Simulation summary

* Sr₂Pt₄ZnSn₃ [No. 115]: r2SCAN nearest-neighbour Pt–Sn distance 2.63 Å, nearest-neighbour Pt–Zn distance 2.64 Å, nearest-neighbour Sr–Pt distance 3.49 Å
* Pt3Bi4Te2 [P31m]: r2SCAN+rVV10 nearest-neighbour Pt–Te distance 2.68 Å, nearest-neighbour Pt–Bi distance 2.76 Å
* YZr3Ir2 [Pmc21]: r2SCAN nearest-neighbour Zr–Ir distance 2.67 Å, nearest-neighbour Y–Ir distance 2.79 Å
* Cs₂PbO₂ [No. 2]: r2SCAN+rVV10 nearest-neighbour Pb–O distance 2.11 Å, nearest-neighbour Cs–O distance 2.86 Å
* Er₂H₂I₃Cl [No. 156]: r2SCAN+rVV10 nearest-neighbour Er–H distance 2.24 Å, nearest-neighbour Er–Cl distance 2.78 Å, nearest-neighbour H–I distance 3.06 Å, nearest-neighbour Er–I distance 3.07 Å
* Na₂PbNpBr₈ [No. 10]: r2SCAN+U nearest-neighbour Np–Br distance 2.77 Å, nearest-neighbour Na–Br distance 2.85 Å, nearest-neighbour Pb–Br distance 2.92 Å
* MnTi₅(PO₄)₆ [No. 1]: r2SCAN+U nearest-neighbour P–O distance 1.49 Å, nearest-neighbour Ti–O distance 1.86 Å, nearest-neighbour Mn–O distance 2.03 Å
* C₇H₁₁N₃O₅ [No. 4]: r2SCAN+rVV10 nearest-neighbour H–O distance 0.97 Å, nearest-neighbour H–N distance 1.03 Å, nearest-neighbour C–H distance 1.09 Å, nearest-neighbour C–O distance 1.22 Å, nearest-neighbour C–N distance 1.37 Å